Q: What does PBE give for Hf8O13 (R-3) (remark: doubtful)?
A: The CBM effective mass is 0.72 m₀.